First-principles data

* In6GaSb7 (R3): SevenNet-l3i5+D3(BJ) (machine-learned potential) bulk modulus B_0 41 GPa
* HgInGa4S8 (P-42m): PET-MAD-S 1.6 (machine-learned potential) (remark: doubtful: it relaxed to a cell whose proportions differ from the given one's by over 8%) bulk modulus B_0 44 GPa
* LuTaS4 (P2/m), on the lattice of ScTaS4: rVV10 bulk modulus B_0 48 GPa
* AlPS2Se2 (P1): GGA-PBEsol bulk modulus B_0 23 GPa
* PdGa (Pm-3m): GGA-PBEsol bulk modulus B_0 162 GPa
* Pt3Ni3GeSi5 (P4mm): r²SCAN bulk modulus B_0 180 GPa
* Al8P3Sb5 (P3m1): PET-OMAD-S (machine-learned potential) bulk modulus B_0 60 GPa
* Pd3Ni7 (C2/m): EAM (force field) bulk modulus B_0 150 GPa
* Zr3Pt4P4 (I-42m): r²SCAN bulk modulus B_0 128 GPa
* Hg2ZnSeTe2 (P3m1): GGA-PBEsol bulk modulus B_0 46 GPa
* TiB (I41/amd): PET-OMat-S (machine-learned potential) bulk modulus B_0 195 GPa
* LiGeBiSe3 (P3m1): rev-vdW-DF2 bulk modulus B_0 41 GPa